Simulation summary

V2O5 in C2/m by r2SCAN+rVV10 => ΔHf -2.45 eV per atom [experiment: V2O5 (Pmmn): formation enthalpy -1550.6 kJ/mol (298.15 K, combustion calorimetry)]
FeSiO3 perovskite by DFT (r2SCAN) => ΔHf -2.10 eV per atom [experiment: FeSiO3 (phase not stated): formation enthalpy -273.5 kcal/mol (291 K)]
tetragonal CuVBr4 in P-42c by DFT (r2SCAN) => ΔHf -0.86 eV per atom
Tl2LuYO4 in P3m1 by DFT (r2SCAN) => ΔHf -2.62 eV per atom
trigonal GdU2O5F in P-3m1 by DFT (r2SCAN) => ΔHf -3.81 eV per atom
monoclinic Pu5Nb2O12 in C2/m by DFT (r2SCAN) => ΔHf -3.32 eV per atom
V2Fe5 in P6/mmm by DFT (PBE) => ΔHf -0.02 eV per atom
cryolite-type Na3YF6 in P21/c by DFT (r2SCAN) => ΔHf -3.52 eV per atom
CsThBrCl4 in Pnma by DFT (r2SCAN) => ΔHf -2.40 eV per atom
orthorhombic K3FeO4 in P212121 by r2SCAN+U => ΔHf -1.53 eV per atom
tetragonal Tl4BiO2F3 in P4/nmm by r2SCAN+rVV10 => ΔHf -1.52 eV per atom
triclinic NbVO3(OH) in P1 by r2SCAN+rVV10 => ΔHf -2.41 eV per atom